DFT results

monoclinic HfO2, Nb atom occupying a Hf lattice site paired with a Ba atom occupying a Hf lattice site, charge -2, spin 1/2, about C1 symmetry, nucleus: Nb with 7 O at 1.92 to 2.38 Å, part of the defect and with the most spin by HSE06 (remark: transition-metal guests' couplings missed their lab check; much of the isotropic part may be the PAW potential's error; the PAW potential put a test molecule's isotropic part far off; the orbital term is left out, and may be large) -> A_iso(⁹³Nb) -265 MHz